First-principles data

| formula | symmetry | system | functional | remark | ionization energy [eV] |
|---|---|---|---|---|---|
| (100) Mg2CdS2Se surface | Cmc21 | 6.2 Å film | r2SCAN+D4 | - | 6.3 |
| (100) BeZnSe2 surface | Pmn21 | 9.5 Å film | r2SCAN+rVV10 | - | 6.1 |
| diarsenic trioxide (As2O3) | - | isolated sheet | DFT-r2SCAN | - | 6.3 |
| Na3Ba3AsSb2 | P-62m | (10-10) surface, 14.4 Å film | DFT-PBEsol | - | 2.9 |
| (010) Sc2InN3 surface | Pmmn | 6.8 Å film | DFT-r2SCAN | - | 4.0 |
| (010) Li2Ba2ZrS5 surface | C2/m | 6.0 Å film | rVV10 | - | 4.6 |
| (100) TiSiC2 surface | P-4m2 | 11.1 Å film | DFT-HSE06 | - | 4.8 |
| Ba2VO4 | I4/mmm | (001) surface, 19.9 Å film | DFT-HSE06 | doubtful: this k-mesh is coarse for a metal | 2.5 |
| Ca2N2I | C2/c | (010) surface, 8.1 Å film | DFT-HSE06 | doubtful: this k-mesh is coarse for a metal | 3.5 |
| (11-20) ordered Mg0.25Hg0.5Zn0.25S surface | R3m | 10.1 Å film | DFT-r2SCAN | - | 6.0 |
| Y2HfO5 | Cmcm | (001) surface, 16.1 Å film | DFT-PBEsol | - | 4.4 |
| Sn3S2Se4 | C2/m | sheet, 2 layers | r2SCAN+D3(BJ) | - | 6.4 |
| (11-20) ScInS2 surface | P63/mmc | 3.7 Å film | DFT-HSE06 | - | 6.1 |
| (010) BeZnS2 surface | Pmn21 | 7.2 Å film | DFT-r2SCAN | - | 6.2 |
| (010) PbSnS2 surface | C2/m | 4.1 Å film | WC | - | 4.6 |
| Sn2TeSe6 | - | neutral Te-on-Sn antisite in a sheet, 27-atom cell | DFT-PBEsol | - | 5.6 |